DFT results

According to r²SCAN+rVV10, CaTeS2Br (#11) has a density of states at the Fermi level with spin-orbit coupling of 0.08 per eV per atom.
According to r²SCAN, HfTaGe (#62) has a real part ε_1 of the complex permittivity for 633 nm light of 3.6 and an ε_2 at 633 nm of 21.
At the r²SCAN+rVV10 level, C4H14N3O12S2Tb (#2) shows a nearest-neighbour bond length d(H–O) of 0.97 Å, a nearest-neighbour bond length d(H–C) of 1.09 Å, a nearest-neighbour bond length d(N–O) of 1.21 Å, a nearest-neighbour bond length d(O–S) of 1.53 Å and a nearest-neighbour bond length d(Tb–O) of 2.28 Å.
According to HSE, KOsH2Br8 (#2) has a calculated E_g^dir of 1.62 eV.
At the r²SCAN level, Sr2Ir2Al (#15) shows a mean imaginary part of the interband dielectric function from 800 to 2500 nm of 21.
At the r²SCAN level, ZrTaNi6 (#187) shows a Zr 4d electron count per atom (filled states) of 3.3, a zirconium 4d band centre (filled states only, Fermi level at zero) of -3.36 eV, a Ta 5d electron count per atom (filled states) of 4.1, a tantalum 5d band centre (filled states only, Fermi level at zero) of -3.45 eV, a Ni 3d electron count per atom (filled states) of 8.8 and a nickel 3d band centre (filled states only, Fermi level at zero) of -2.37 eV.
According to r²SCAN, WNi4Pd (#216) has an average atomic basin volume of tungsten from Bader analysis of 14.3 Å^3, an average atomic basin volume of nickel from Bader analysis of 10.3 Å^3 and an average atomic basin volume of palladium from Bader analysis of 15.0 Å^3.
According to r²SCAN+rVV10, thallium(III) oxychloride (TlOCl) (#59) has a valence band DOS mass of 7.1 mₑ, an effective density of states in the valence band at room temperature of 4.8e+20 per cm³ and an energy separation ΔE to the next valence band of 0.00 eV.
According to r²SCAN, Rb3Ac3HfO8 (#166) has an energy separation ΔE to the next valence band of 0.00 eV.
According to r²SCAN + spin-orbit coupling, LiBaSbS3 (#55) has an energy separation of the spin-split valence bands of 0.00 meV, a k-linear spin-splitting coefficient of the valence band of 0.00 eV Å, a spin splitting Δ_CB of 0.00 meV and a SOC-induced spin-splitting parameter α (conduction band) of 0.00 eV Å.
At the HSE level, BaAu5In (#119) shows a calculated energy band gap of 0.00 eV.
According to r²SCAN, BaPd4In6 (#121) has a calculated energy band gap of 0.00 eV.